When a Ta-for-Ga substitution in CuAu-ordered Ga0.5Al0.5As (ordered structure, atoms exchanged with the bulk elements) is calculated with HSE06 (remark: a hybrid suits this metal reservoir poorly; not checked against measurements), the defect formation energy E^f for a mid-gap Fermi level is 2.44 eV, the lowest-formation-energy charge state at midgap is 0.00 e, the formation energy at the VBM for charge state +2 is 1.35 eV, the formation energy at the VBM for charge state +1 is 1.61 eV and the formation energy at the VBM for charge state 0 is 2.44 eV. When layered hexagonal phase of GaN containing magnesium at 25% and silicon at 25% of the cation sites, constrained to stay flat (unstressed, disorder represented by a single Ga24Mg12Si12N48 quasirandom cell) is calculated with LDA (remark: not checked against measurements), the unit-cell edge length a is 3.298 angstrom and the unit-cell dimension along the c axis is 4.387 angstrom. When the reaction ZrCp2* + H* → Zr(Cp)* + CpH* on Si-terminated ZrSi2(021) (axes c < a < b) is calculated with optB88-vdW//rev-vdW-DF2 (remark: this method puts whole depositions too far uphill), the reaction energy with each species adsorbed separately is -0.09 eV. We ran LDA on PBEsol geometries on randomly placed Si vacancies in cobalt disilicide in Fm-3m (Si-site fraction 9%, overall site fraction 5.8/100) and found that its electronic density of states at the Fermi energy, N(EF) is 0.39 states/(eV atom). We ran transition-state theory on r²SCAN+rVV10 (no better than guessing on published processes) on the initial uptake of MoO2Cl2 after the inhibitor (dimethylamino)trimethylsilane (100 Pa; a full layer wherever it stays) on clean Mo(110) vs. amorphous TiO2 with 4.1 OH/nm² (precursor supplied at 10 Pa) (remark: this method missed its lab check on sticking probabilities; first steps on ideal surfaces, not a film's selectivity; one patch of a glass that a learned potential made; this approach missed its lab check on selectivity; uptake on Mo(110) may be too high; uptake on TiO2 may be too low) and found that its orders of magnitude by which uptake on Mo(110) is faster than on TiO2 at 250 °C is 13.1. We ran r2SCAN on an O atom (bonded to 4 Zn; 3.01 Å from the defect) at interstitial H (charge -1; as a hydroxyl; nearest metals In at 2.6 Å, Zn at 2.6 Å, In at 2.7 Å, Zn at 2.7 Å and In at 2.8 Å) in a-In–Ga–Zn–O with cation ratio In:Ga:Zn = 5:1:6 (remark: not checked against measurements; a learned potential made the glass; the structure isn't a minimum in HSE06; it may ionize in a larger cell; metals trap two of the electrons, and in HSE06 such forms are almost never as stable as charge +1; without the cell's charged background, about 0.2 eV higher per unit of positive charge; with the core hole its sign may differ) and found that its O 1s binding energy shift in the initial-state approximation, relative to the O mean in the pristine film is 0.45 eV and its defect-induced initial-state shift in the O 1s binding energy of the same atom is 0.23 eV. We ran r²SCAN on HSE06 geometries on N at an interstitial site next to N at an interstitial site in 4H-carborundum (4H polytype, charge -1, spin 1/2, about C1 symmetry, nucleus: C with 2 N at 1.38 to 1.40 Å and 2 Si at 1.84 to 1.86 Å, 1.38 Å from the atom with the most spin) (remark: this charge is never the stable one) and found that its local spin population from Voronoi analysis is 0.067 electrons. We ran harmonic transition-state theory on optB88-vdW//rev-vdW-DF2 on the reaction Sc(Cp)* + H* → Sc* + CpH* on Al/Sc-terminated Al3Sc(111) (remark: the same calculation in rev-vdW-DF2 missed its lab check on barriers; the saddle is only one stage's, and another may be higher; DFT didn't follow the whole path) and found that its log10 of the forward reaction rate per site in s⁻¹ at unit coverages and 200 °C is -18.6, its log10 of the forward reaction rate per site in s⁻¹ at unit coverages and 300 °C is -13.2, its log10 of the forward reaction rate per site in s⁻¹ at unit coverages and 400 °C is -9.5 and its log₁₀(k_−1/s⁻¹), reverse step, per site with θ = 1 for each reacting adsorbate, T = 300 °C is 7.2.